DFT results

Compound  Symmetry  Method  Average electron effective mass [m_e]
C10H11F3O2S  P21  r2SCAN+rVV10  2.20
Ag2Zn2TeO6  #12  r2SCAN  0.46
SrSb2O4  C2/m  r2SCAN+rVV10  1.50
ZnIn2S4  #10  r2SCAN+rVV10  0.21
Mg2FeNb2O8  #15  r2SCAN+U  3.40
CuGe2P3  Imm2  HSE06 with spin–orbit coupling  0.20
PdAsS  #60  r2SCAN+rVV10  1.80
AlGeTe3  #162  r2SCAN+rVV10  0.39
La2MgVO6  #14  r2SCAN+U  3.80
NaSrBiO3  #11  r2SCAN  0.92
CuMgP2O7  #2  r2SCAN  17.00
ZnMnF4  #30  r2SCAN+U  0.50
Rb3P2Br9  P-3m1  r2SCAN+rVV10  0.35
NaFeF3  #63  r2SCAN+U  0.59
CuRhS2  #160  r2SCAN  0.48
C12H12CoN8  #14  r2SCAN+rVV10  20.00